DFT results

r2SCAN+rVV10 on rescaled rev-vdW-DF2 geometries run on Cu in place of one Si atom in the top plane of the Si-terminated MnP-type RhSi(011) surface, axes b < a < c (remark: the same calculation in rev-vdW-DF2 missed its lab check on pure metals) finished: Cu-for-Si substitution energy vs. solid copper and silicon = 2.00 eV, energy of the impurity at this site relative to the same kind of site 4.2 Å deep (negative means more stable here) = -0.58 eV
BEEF-vdW on rescaled rev-vdW-DF2 geometries run on Cu in place of one Si atom 3.0 Å below the Co/Si-terminated CoSi(100) surface (remark: the same calculation in rev-vdW-DF2 missed its lab check on pure metals; the clean slab may be magnetic) finished: Cu-for-Si substitution energy vs. solid copper and silicon = 1.69 eV
r2SCAN+rVV10 on rescaled rev-vdW-DF2 geometries run on Ga_Mo defect 2.1 Å below the Mo(110) surface (remark: the same calculation in rev-vdW-DF2 missed its lab check on pure metals) finished: E_form(Ga_Mo) with respect to GaH3(g) − 3/2 H2(g) and solid Mo = -1.56 eV, energy of the impurity at this site relative to the same kind of site 4.4 Å deep (negative means more stable here) = 0.16 eV
r2SCAN+rVV10 on rescaled rev-vdW-DF2 geometries run on one Mo atom filling a single Rh vacancy 2.3 Å beneath the Al/Rh-terminated (110) facet of RhAl (remark: the same calculation in rev-vdW-DF2 missed its lab check on pure metals) finished: Mo-for-Rh substitution energy vs. solid molybdenum and rhodium = 3.15 eV, energy of the impurity at this site relative to the same kind of site 4.3 Å deep (negative means more stable here) = 0.28 eV
r2SCAN+rVV10 on rescaled rev-vdW-DF2 geometries run on F in place of one Ti atom 4.0 Å below the Al-terminated Al3Ti(110) surface, F relaxes off the site (remark: the same calculation in rev-vdW-DF2 missed its lab check on pure metals) finished: E_f(F_Ti) vs. HF(g) − 0.5 H2(g) and solid Ti = 1.86 eV
r2SCAN+rVV10 on rescaled rev-vdW-DF2 geometries run on Ge substituting for one Sc atom in the outermost atomic layer of Sc-terminated ScSi(010), axes c < a < b (remark: the same calculation in rev-vdW-DF2 missed its lab check on pure metals; run without spin, though it may be magnetic) finished: Ge-for-Sc substitution energy vs. solid germanium and scandium = 2.30 eV
BEEF-vdW on rescaled rev-vdW-DF2 geometries run on F in place of one Ir atom in the top plane of the Ir(111) surface, F relaxes off the site (remark: the same calculation in rev-vdW-DF2 missed its lab check on pure metals) finished: E_f(F_Ir) vs. HF(g) − 0.5 H2(g) and solid Ir = 1.56 eV, energy of the impurity at this site relative to the same kind of site 4.4 Å deep (negative means more stable here) = -2.95 eV
r2SCAN+rVV10 on rescaled rev-vdW-DF2 geometries run on S substituting for one Ni atom at a depth of 4.0 Å in Ni/Si-terminated NiSi(111), b < a < c setting (remark: the same calculation in rev-vdW-DF2 missed its lab check on pure metals) finished: ΔE_subst with H2S(g) → S + H2(g) as the S source and ferromagnetic Ni(s) as the Ni sink = 3.21 eV